Simulation summary

acidic Ga–As hydrolysis (cluster: GaCl₂(H₂O)-AsH₂, model for: GaAs, etchant: aq. H₃O⁺), 3 further explicit waters, etchant at 1 mol/L, hydrolysis; PBE0-D3(BJ)/SMD//B3LYP-D4 (remark: this method missed its lab check; the change with temperature is unreliable; the metal has fewer neighbors than in many solids, so may react far more easily than its film; the metal may hold too few waters; ωB97M-V's barriers on metals are below measured ones); decadic logarithm of the Eyring–Polanyi rate per bond in s⁻¹ at 80 °C with etchant at 1 mol dm⁻³ 3.7; decadic logarithm of the Eyring–Polanyi rate per bond in s⁻¹ at 160 °C with etchant at 1 mol dm⁻³ 3.4
the aqueous cleavage of the Si-Si bond of SiH2(OH)-SiH3 (a cluster model of silicon) by F⁻, 3 further explicit waters, etchant at 1 mol/L, associative path; LC-ωPBE-D3(BJ)/SMD//B3LYP-D4 (remark: this method missed its lab check; the change with temperature is unreliable); decadic logarithm of the Eyring–Polanyi rate per bond in s⁻¹ at 80 °C with etchant at 1 mol dm⁻³ 1.0